DFT results

silicon, nitrogen at an interstitial site, charge-neutral, 1 unpaired spin by HSE06 (remark: from a small supercell, whose images affect the defect strongly) → minimum principal value of the onsite force-constant tensor Φ$_{ii}$ of the nitrogen atom 3.9 eV/Å², intermediate principal value of the onsite force-constant tensor Φ$_{ii}$ of the nitrogen atom 25.6 eV/Å², on-site force constant of N along the stiffest direction 32.6 eV/Å²
the reaction MoOCl3* → MoOCl2* + Cl* on Si-terminated tetragonal MoSi2(112) by RPBE//rev-vdW-DF2 (remark: it probably has a faster way to split; the top lies below the separated reactants or products) → reaction barrier measured from the adsorbed reactant -0.02 eV, apparent activation barrier, referenced to the gas-phase reactant -1.44 eV
polar o-ZrO$_{2}$ co-doped on the cation sublattice with Ba (6.25%) and W (6.25%), zero external stress, random alloy modelled by one Zr$_{28}$Ba$_{2}$W$_{2}$O$_{64}$ SQS by HSE06 (remark: not checked against measurements; the polar phase is strongly distorted; uncertain, as one strain is very soft) → bulk modulus K (VRH) 136 GPa, Hill-averaged shear modulus 62 GPa
reaction Rh(acac)(cod)* + O* → Rh(cyclo[CH2CH2CHCHCH2CHCHCH])(acac)* + OH* on Rh(111), acac: acetylacetonate, cod: 1,5-cyclooctadiene by harmonic transition-state theory on rev-vdW-DF2 (remark: this method missed its lab check on barriers) → log10 of the forward rate constant in site⁻¹ s⁻¹ at 200 °C and unit coverages -2.5, log10 of the forward rate constant in site⁻¹ s⁻¹ at 300 °C and unit coverages 0.3, log10 of the forward rate constant in site⁻¹ s⁻¹ at 400 °C and unit coverages 2.2, log10 k$_{b}$ (s⁻¹ per site, unit coverages) at 300 °C -0.7
antipolar orthorhombic (Pbca) HfO2 with Er on 18.8% of the cation sites and compensating vacancies on 4.69% of the O sites, stress-free, one quasi-random Hf26Er6O61 cell by HSE06 on r²SCAN+rVV10 geometries (remark: not checked against measurements; the polar phase is strongly distorted; a more distorted form of the stress-free antipolar phase is lower) → total energy relative to the ferroelectric orthorhombic phase (Pca21) 2.8 meV per formula unit
amorphous indium gallium zinc oxide with an atomic ratio of In:Ga:Zn = 1:1:4, Zn atom (bonded to 4 O; 3.09 Å from the defect) at an O vacancy (charge +2; the missing O was bonded to 1 In, 1 Ga and 1 Zn; nearest metals In at 2.2 Å, Zn at 2.3 Å, Ga at 2.8 Å, Zn at 3.1 Å and Zn at 3.4 Å) by r2SCAN (remark: such values missed their lab check; a learned potential made the glass; the sign means little, as η is near 1) → ⁶⁷Zn quadrupole coupling C_Q (eQV_zz/h) 19.1 MHz, η$_{Q}$ 0.99
amorphous indium gallium zinc oxide with an atomic ratio of In:Ga:Zn = 2:1:1, O atom (bonded to 2 In and 2 Ga; 3.09 Å from the defect) at an O vacancy (charge 0; the missing O was bonded to 3 In and 1 Zn; nearest metals In at 1.8 Å, In at 2.0 Å, Zn at 2.1 Å, In at 2.6 Å and Ga at 3.3 Å) by r2SCAN (remark: not checked against measurements; a learned potential made the glass; with the core hole its sign may differ) → initial-state ΔBE(O 1s) vs. the O mean in the defect-free film -0.17 eV, initial-state ΔBE(O 1s) vs. the same atom without the defect 0.09 eV
monoclinic HfO2 in P21/c, Te on O's site, on the O site with 4 Hf neighbours at a mean 2.20 Å, net spin 0 μB at charge +4 and 1 μB at charge +3 by HISS (remark: it has rearranged away from the named sites; one charge is never the lowest (negative U); an unsure charge correction; such barriers missed their lab check, and real ones can be far lower) → Marcus-theory energy barrier to electron capture, initial charge +4 0.31 eV
wurtzite AlN with In on 8.33% of the cation sites, (0001) film at +1% biaxial strain, one quasi-random Al44In4N48 cell by LDA (remark: not checked against measurements) → static dielectric constant perpendicular to c at fixed strain 8.55, ε$_{∥}$(0) for E ∥ c at fixed strain 10.05
bixbyite scandium oxide, hydrogen dopant on an oxygen site by HSE06 (remark: this method missed its lab check on levels) → zero-phonon energy for hole capture at a centre of charge 0 5.13 eV, reorganisation energy λ for hole capture by a centre of charge 0 0.94 eV, mean phonon energy ħω for hole capture at q = 0 69 meV, lower limit of the Huang-Rhys parameter for hole capture at q = 0 13.6, ΔE$_{b}$ (classical, nonradiative hole capture, q = 0) 4.67 eV, emission maximum assuming radiative hole capture by a center of charge 0 4.19 eV
α-quartz silica in No. 154, defect pair of interstitial oxygen and a phosphorus dopant on a silicon site, charge-state-specific ground-state geometry by DD-r²SCAN (remark: not checked against measurements) → lowest of the three principal elastic dipole components, charge +1, Fermi level pinned to the VBM (positive = lattice dilation) -3.8 eV, intermediate principal double-force moment of the defect (elastic dipole, positive = expansive), charge +1, Fermi level at the top of the valence band -2.2 eV, elastic dipole tensor, max. principal value (q = +1, E$_{F}$ at VBM, > 0 for expansion) 10.3 eV
gallium nitride, defect pair of hydrogen at an interstitial site and a gallium monovacancy, net magnetization 1 μB (q = +1), 2 μB (q = 0) by r2SCAN (remark: the spin is unsure; may be a broken-symmetry spin state; such barriers missed their lab check, and real ones can be far lower) → ΔE$_{b}$ for hole capture, q = 0 (classical, from potential energy curves along the configuration coordinate) 0.04 eV, Marcus barrier for valence-band hole capture by the 0 charge state 0.04 eV
gas-phase reaction HfCp(NMe2)3 + HF → HfF(NMe2)3 + CpH by ωB97M(2)//PBE0-D3(BJ) (remark: not checked against measurements) → enthalpy of reaction at 298 K -24.2 kJ mol⁻¹
amorphous Ga-Zn oxide (Ga:Zn = 1:5), Zn atom (neighbours O at 1.96, 2.03, 2.04 and 2.07 Å; nearest metal Zn at 3.05 Å; 2.4 Å from the defect) at interstitial H (charge +1; as a hydroxyl; nearest metals Zn at 2.4 Å, Zn at 2.4 Å, Zn at 2.6 Å, Zn at 2.8 Å and Zn at 2.8 Å) by r2SCAN (remark: such values missed their lab check; a learned potential made the glass; includes a lasting rearrangement of the glass) → ⁶⁷Zn quadrupole coupling C_Q (eQV_zz/h) 18.5 MHz, η$_{Q}$ 0.69
the gas-phase reaction Zr(NEtMe)4 + HF → ZrF(NEtMe)3 + HNEtMe by transition-state theory on r²SCAN-D4//PBE0-D3(BJ) (remark: not checked against measurements; the reactants first form a complex; the barrier from the reactants' complex may be much higher) → log10(k′/s⁻¹), with k′ the pseudo-first-order rate constant at 100 Pa co-reactant and 400 °C 6.3
gas-phase dissociative ionization e⁻ + TaCl(OEt) → TaCl + OEt⁺ (rearranged) + 2 e⁻ by ωB97M-V//ωB97X-D3(BJ) (remark: not checked against measurements; a ground state's spin is unsure; spin-contaminated) → thermodynamic threshold energy at 0 K 11.63 eV